Computed values

gas-phase protolysis TaH3Cp2 + CH3SH → TaH3(CH3S)Cp + CpH; transition-state theory with Eckart tunneling on ωB97M-V//ωB97X-D3(BJ) (remark: this method missed its lab check on rates; part of the path wasn't followed, so the barrier may be higher); log10 of the reaction probability per collision (100 °C, high-pressure limit): -29.7; log10 of the reaction probability per collision (200 °C, high-pressure limit): -24.5; log10 of the reaction probability per collision (300 °C, high-pressure limit): -21.1; log10 of the reaction probability per collision (400 °C, high-pressure limit): -18.6
fluorine-passivated α-Al2O3(0001) with 10.2 fluorine atoms per nm², ligand transfer F* + SiHCl(CH3)2 → Cl* + SiHF(CH3)2, which hands Cl to a top Al atom (originally bonded to 2 O and 2 F), surface area of 1.37 nm² per cell; RPBE//r2SCAN+rVV10 (remark: not checked against measurements; the starting site has a lower form); energy of the most strongly bound state found (relative to the separated reactants): -0.23 eV; reaction energy (from the most strongly bound state found to the separated products): 0.16 eV
MoF5 on Si-terminated tetragonal MoSi2(112) with 19.4 preadsorbed Mo atoms per nm², in-plane cell area 1.24 nm²; rev-vdW-DF2 (remark: the surface itself rearranges; an adsorbed state may be short-lived; it may split as it lands); shortest bond from adsorbate Mo to surface Mo: 2.31 Å; shortest bond from adsorbate F to surface Mo: 2.04 Å; longest Mo-F bond length within the adsorbate: 2.19 Å
gas-phase dissociative electron attachment e⁻ + VCl3(NEt2) → VCl2(NEt2) + Cl⁻; ωB97M-V//ωB97X-D3(BJ) (remark: not checked against measurements; a structure keeps a stray imaginary mode); thermochemical threshold energy at 0 K: -0.45 eV